Ti3Nb3Sb2 in R32, #155; r2SCAN; abs. cross section per particle volume (small sphere in water, 400–700 nm): 13 μm²/μm³; abs. cross section per particle volume (small sphere in water, 700–1350 nm): 4.4 μm²/μm³
Bi2MgSnO6 in P21/c; r²SCAN shifted to the HSE06 gap; refractive index n along [010] at λ = 589 nm: 2.37; refractive index at 589 nm nearly normal to the ab plane: 2.41; real part of the refractive index at 589 nm with the electric field 8° off the a axis: 2.42
La6InSn in P4/mmm; r2SCAN; size of the spin moment per lanthanum atom with spin-orbit interaction included: 0.34 μB; total m_s (with SOC): 3.12 μB per formula unit
Pd6CuSb in P4/mmm, #123; r2SCAN; unscreened plasma energy of the conduction electrons: 4.04 eV; lowest bare plasma energy over all polarisations: 3.69 eV; negative of the ratio of the real to the imaginary part of the permittivity at 633 nm: 0.32; solar absorptivity of the opaque material: 35 %; daylight transmission at 10 nm thickness: 21 %; hyperbolic bandwidth: 0.00 eV
TlBaVF6 in P3m1; HSE06; theoretical VBM–CBM gap: 3.63 eV
K4FeP2S8 in P-1, #2; r²SCAN+rVV10; Bader partial charge averaged over K sites: 0.84 e; Bader partial charge averaged over Fe sites: 0.82 e; Bader partial charge averaged over P sites: 1.55 e; Bader partial charge averaged over S sites: -0.91 e
Cs2CeBi2S6 in C2/m, #12; r²SCAN+rVV10; 5p orbital population per Cs atom (occupied states): 6.0; normalized first moment of the occupied Cs 5p projected density of states about the VBM: -8.04 eV; 5d orbital population per Ce atom (occupied states): 2.1; 4f orbital population per Ce atom (occupied states): 1.0; normalized first moment of the occupied Ce 4f projected density of states about the VBM: -0.89 eV; 6s orbital population per Bi atom (occupied states): 2.0
LaRuSn2 in P21/m; r2SCAN; E_f: -0.57 eV atom⁻¹
BiAuS2 in R-3m, #166; r²SCAN+rVV10; effective mass of conduction electrons within the a–b plane: 0.20 m₀; m_e* along c: 1.6 m₀
Pt5ZnTe in P4/mmm, #123; r2SCAN; resistivity–mean free path product along the worst axis: 51.3 ×10⁻¹⁶ Ω m²
TiNbSn4 in I4/mcm, #140; r2SCAN; Ti-site V_zz: -7.52 ×10²¹ V/m²; η_Q(Ti): 0.00; Ti quadrupolar coupling constant C_Q (absolute value): 44.9 MHz; highest ν_NQR(Ti): 9.62 MHz; Nb-site V_zz: -5.00 ×10²¹ V/m²; η_Q(Nb): 0.00
Ca2Mg3Rh in R-3m, #166; r2SCAN; unscreened plasma energy of the conduction electrons: 3.24 eV; lowest bare plasma energy over all polarisations: 3.08 eV; ħω of the lowest plasmon: 10.97 eV; negative of the ratio of the real to the imaginary part of the permittivity at 633 nm: 0.36; solar absorptivity of the opaque material: 36 %; daylight transmission at 10 nm thickness: 28 %
CsCaPuF6 in Imma, #74; r²SCAN+U; V/N: 23.5 Å³/atom
BaAg2GaS4 in I222, #23; r2SCAN; average interband dielectric loss factor ε″ over the 800–2500 nm band: 5.5
ordered Zr0.75Ti0.25Ru in Pmmm, #47; r2SCAN; reflectance dip wavelength: 440 nm; dip reflectance: 52 %
Mg2ZrN2 in P-3m1, #164; r²SCAN+rVV10; Zr 4d partial density of states at the Fermi level per eV per Zr atom: 0.45; N 2p partial density of states at the Fermi level per eV per N atom: 0.084